First-principles data

Within DFT-PBE, Na2NiTiO4 (sodium nickel titanium oxide) (P2/m) (-0.75% biaxial strain in the (100) plane) is found to have a max. atomic spin moment m_s of 1.550 Bohr magnetons, a total energy per atom referenced to zero strain of 1.097 meV per atom and an average in-plane normal stress (+ tensile, − compressive) of -1.813 GPa. MgZn2HgSe4 (magnesium zinc mercury selenide) (Pmm2) (-0.5% biaxial strain in the (001) plane) was studied in MACE-MPA-0 (machine-learned potential) (remark: without LO-TO splitting), where its highest Γ-point phonon frequency equals 281 cm^-1. AuCu3-type YSn3 was studied in DFT (LDA) (remark: doubtful), where its density of electronic states g(E) within roughly 0.2 eV on either side of the Fermi level equals 0.491 states/eV per atom. Within DFT-PBEsol, GaAlN2 (Pm) (+2.4% biaxial strain in the (010) plane) is found to have a length of lattice vector a of 7.634 angstrom, a cell parameter along the b axis of 3.105 angstrom, a lattice parameter c of 7.636 angstrom, a density ρ of 4.587 g/cc, an average distance from each atom to its closest neighbor of 1.927 angstrom and a shortest Ga nearest-neighbour distance of 1.949 angstrom.